Computed values

formula & system & theory & remark & ground-state Bader charge of Ir [e] & net Bader charge of the core-ionized iridium atom, core-hole charge included [e] \\
\hline
Ir(111) surface with a 1/4 ML (2×2) oxygen overlayer in fcc hollow sites & surface Ir atom (bonded to H and 9 Ir, and to P of the adsorbate; 1.1 Å below the adsorbate-free surface's top heavy atom) beside reacted PH3 (split into HP (on Ir and O), OH (with O from the slab, with no bond to the surface) and H (on Ir)), 0.98 nm⁻² coverage & r2SCAN on r2SCAN+rVV10 geometries & other products may be lower & -0.10 & -0.25 \\